formula; system; functional; remark; log10 of the ZPE-corrected reverse rate constant in s⁻¹ at 125 °C; log10 of the ZPE-corrected reverse rate constant in s⁻¹ at 400 °C
Ga dangling bond with two As and one O back-bond near the Al2O3/cation-terminated In0.5Ga0.5As(001) interface; 0.5 Å into the In0.5Ga0.5As from interface 1, the upper cation-terminated (001) face of In0.5Ga0.5As against Al2O3, total charge 0, reaction: among the atoms of Ga• + HCl, a step that breaks As-In, In-O, O-Al and Cl-H and forms In-O, In-Cl, Ga-H and Al-O; HISS + transition-state theory with a kT/h prefactor; "one path at one site in one model; a more direct path may be much lower; not checked against measurements"; 0.8; 6.0
near-interface V_O for SiO2 on polar 4H-SiC faces, model 4; 3.3 Å into the amorphous SiO2 from interface 1, the Si face, (0001), of 4H-SiC against SiO2, total charge 0, reaction: Si-Si + a free H atom → Si• + H-Si, or a bridge of H; HSE06 + transition-state theory with a kT/h prefactor; "one path at one site in one model; may include a change elsewhere in the stack; not checked against measurements"; -13.0; -2.2